Calculations on Mg on Hf's site next to interstitial Li in monoclinic HfO2 [P21/c] (charge 0, spin 1/2, about C1 symmetry) with DFT-HSE06 (remark: this charge is never the stable one) yield a total spin population on the Hf atoms of -0.03 electrons, a total spin population on the Li atoms of 0.00 electrons, a total spin population on the Mg atoms of 0.00 electrons and a total spin population on the O atoms of 1.03 electrons.